DFT results

Within fully quasi-harmonic phonons in HSE06 (with r2SCAN's k-mesh correction), Y₂HfO₅ (space group Cmcm) is found to have an average linear thermal expansion coefficient at room temperature (HSE06, full QHA) of 4.6 10⁻⁶/K.
Y₃Co₃Ga₈ (space group Immm) was studied in DFT (r2SCAN), where its volume equals 17.0 A^3/atom.
Within DFT (r2SCAN), NdNiSn (space group Pnma) is found to have an enthalpy of formation of -0.65 eV per atom.
Within derived from the RPA on formation and cohesion (on r2SCAN's orbitals), InAl(BO₃)₂ (space group R3̄) is found to have a RPA formation energy per O atom of -4.47 eV.
ScHf₂N (space group Cmmm) was studied in DFT (r2SCAN), where its volume equals 17.7 A^3/atom.
CaC₂-III was studied in r2SCAN+rVV10, where its magnetic moment equals 0.00 μB/atom.
Within DFT (r2SCAN), the (010) surface of CaW3O9 (space group P21/m) is found to have a γ_surf of 1.19 J/m².
the FeCo₃Al₂ (110) surface (space group P4/mmm) was studied in DFT (r2SCAN), where its work function Φ equals 4.91 eV.